indium(110) surface (Fm$\bar{3}$m), 11.8 Å slab by PBE (remark: doubtful) => density of states within about 0.2 eV of the Fermi level 0.678 states/eV per atom
NiCoGeSi (Pmm2) by LDA => density of states within about 0.2 eV of the Fermi level 0.509 states/eV per atom, mean Fermi velocity 3.266 10⁵ m/s
InTa$_4$Te$_4$Se$_4$(001) surface (F$\bar{4}$3m), 11.2 Å slab by r2SCAN => density of states within about 0.2 eV of the Fermi level 0.388 states/eV per atom
NiPdGe$_2$(100) surface (Pmn2$_1$), 8.8 Å slab by PBE => density of states within about 0.2 eV of the Fermi level 0.487 states/eV per atom
NiSi2 (Fm-3m), (110) surface, 7.6 Å film by PBE => density of states within about 0.2 eV of the Fermi level 0.256 states/eV per atom
CrW$_2$NbP$_2$(110) surface (P4mm), 9.0 Å slab by PBE+rVV10L (remark: doubtful) => density of states within about 0.2 eV of the Fermi level 0.672 states/eV per atom
PtRu$_2$ (Immm) by PBE => density of states within about 0.2 eV of the Fermi level 0.846 states/eV per atom, mean Fermi velocity 4.677 10⁵ m/s
hcp Ag (P63/mmc) by LDA => density of states within about 0.2 eV of the Fermi level 0.290 states/eV per atom, mean Fermi velocity 12.88 10⁵ m/s
cadmium selenide (Fm$\bar{3}$m) by PBE (remark: doubtful) => density of states within about 0.2 eV of the Fermi level 0.172 states/eV per atom
In$_2$AgKSe$_2$(11$\bar{2}$0) surface (P$\bar{3}$m1), 6.1 Å slab by PBE (remark: doubtful) => density of states within about 0.2 eV of the Fermi level 0.288 states/eV per atom
MoHfSi(100) surface (Pnma), 13.8 Å slab by PBEsol => density of states within about 0.2 eV of the Fermi level 0.549 states/eV per atom
ordered Ta$_{0.5}$Nb$_{0.5}$(010) surface (Cmmm), 9.3 Å slab by PBE => density of states within about 0.2 eV of the Fermi level 1.211 states/eV per atom
BiGaNi$_2$(100) surface (Pmn2$_1$), 6.1 Å slab by PBE => density of states within about 0.2 eV of the Fermi level 0.727 states/eV per atom
4H-gold by RPBE => density of states within about 0.2 eV of the Fermi level 0.289 states/eV per atom, mean Fermi velocity 13.19 10⁵ m/s
Co$_4$ZrCaSi$_4$ (C2/m) by PW91 => density of states within about 0.2 eV of the Fermi level 0.542 states/eV per atom
PtCoFe$_2$ (Cmcm) by WC => density of states within about 0.2 eV of the Fermi level 0.784 states/eV per atom, spin polarisation near the Fermi level -56.88 %, largest spin moment on one atom 2.771 μB
MgAgSb (F-43m), (110) surface, 11.4 Å film by r2SCAN => density of states within about 0.2 eV of the Fermi level 0.134 states/eV per atom
WTaN$_2$(010) surface (Pmc2$_1$), 5.8 Å slab by PBE => density of states within about 0.2 eV of the Fermi level 0.594 states/eV per atom
MnP-type tungsten phosphide(100) surface (Pnma), 5.7 Å slab by PBE => density of states within about 0.2 eV of the Fermi level 0.547 states/eV per atom
ordered RuNiSi$_{0.5}$Ge$_{0.5}$(11$\bar{2}$0) surface (P3m1), 6.2 Å slab by PBE => density of states within about 0.2 eV of the Fermi level 0.979 states/eV per atom
CuCo$_3$(111) surface (Pm$\bar{3}$m), 8.2 Å slab by PBEsol (remark: doubtful) => density of states within about 0.2 eV of the Fermi level 1.007 states/eV per atom, spin polarisation near the Fermi level -62.00 %
C54 titanium disilicide(001) surface, 10.6 Å slab by PBEsol => density of states within about 0.2 eV of the Fermi level 0.586 states/eV per atom
AlCoMnSi(110) surface (F$\bar{4}$3m), 7.9 Å slab by r2SCAN (remark: doubtful) => density of states within about 0.2 eV of the Fermi level 0.950 states/eV per atom
NiPdSi(11$\bar{2}$0) surface (P3m1), 4.0 Å slab by PBEsol => density of states within about 0.2 eV of the Fermi level 0.856 states/eV per atom
ordered W$_{0.5}$Mo$_{0.5}$S$_{0.25}$Te$_{1.75}$ (Pm), 2D sheet, layer count 1 by PBE+rVV10L => density of states within about 0.2 eV of the Fermi level 0.303 states/eV per atom
CSi$_3$(11$\bar{2}$0) surface (P3m1), 8.5 Å slab by LDA => density of states within about 0.2 eV of the Fermi level 0.156 states/eV per atom
W$_3$GeSi$_5$(100) surface (Fmm2), 9.1 Å slab by PBEsol => density of states within about 0.2 eV of the Fermi level 0.544 states/eV per atom
W$_3$TaTi$_2$(11$\bar{2}$0) surface (P3m1), 6.7 Å slab by r2SCAN => density of states within about 0.2 eV of the Fermi level 1.237 states/eV per atom
niobium subcarbide, slab model of the (10$\bar{1}$0) surface, approximately 8 Å thick by LDA => density of states within about 0.2 eV of the Fermi level 0.850 states/eV per atom
BiTaSe4 (Cm), sheet, 1 layer by PBE+D3(BJ) => density of states within about 0.2 eV of the Fermi level 0.272 states/eV per atom
β-tin (I4$_1$/amd) by LDA (VWN) => density of states within about 0.2 eV of the Fermi level 0.476 states/eV per atom, mean Fermi velocity 12.74 10⁵ m/s
VZr$_2$N$_3$ (P$\bar{3}$m1) by PBEsol (remark: doubtful) => density of states within about 0.2 eV of the Fermi level 0.509 states/eV per atom